Computed values

We ran r²SCAN on the ordered Si0.5Ge0.25Sn0.25 (11-20) surface (R3m) (8.3 Å film with H-terminated surfaces) and found that its electron affinity is 3.27 eV.

When the AuAg3 (001) surface (C2/m) (4.9-Å-thick slab) is calculated with LDA, the surface energy per unit area is 1.31 J/m².